1. RuAgZn2 (P4/mmm): MACE-MPA-0 (machine-learned potential) mean atomic volume 15 Å^3/atom
2. Sr3AlO (Pm-3m): r²SCAN mean atomic volume 28 Å^3/atom
3. InGaSSe (P3m1), +1.5% biaxial strain in the (0001) plane: LDA mean atomic volume 24 Å^3/atom
4. Nb4CN3 (Pmm2): MACE-MPA-0 (machine-learned potential) mean atomic volume 11 Å^3/atom
5. CaMgYWO6 (Cm): r2SCAN+D3(BJ) mean atomic volume 12 Å^3/atom
6. ZrTaFeAl3 (R3m): EAM (force field) (remark: doubtful: it relaxed to a cell whose proportions differ from the given one's by over 8%) mean atomic volume 16 Å^3/atom
7. NbNiCuIn (F-43m): SCAN+rVV10 mean atomic volume 15 Å^3/atom
8. Ba3OS2 (P-3m1): r²SCAN mean atomic volume 29 Å^3/atom
9. ordered BaCd2PSb0.5As0.5 (I4mm): r²SCAN mean atomic volume 31 Å^3/atom
10. MgWRh2 (P4/mmm): HSE06 mean atomic volume 15 Å^3/atom
11. CaCd2ZnS4 (R3m): HSE06 mean atomic volume 25 Å^3/atom
12. ordered Ca2SiSe0.5S3.5 (Pm): PBEsol mean atomic volume 22 Å^3/atom
13. ordered Sn0.25Ge0.75 (R3m): optB86b-vdW mean atomic volume 27 Å^3/atom
14. MoCuAl (P4/nmm): PBEsol mean atomic volume 14 Å^3/atom
15. ordered Mg0.8Zn0.2O (R-3m), external pressure of 12 GPa: PET-MAD-S 1.6 (machine-learned potential) mean atomic volume 9 Å^3/atom
16. Sc6Li2CdGa3 (Immm): r²SCAN mean atomic volume 19 Å^3/atom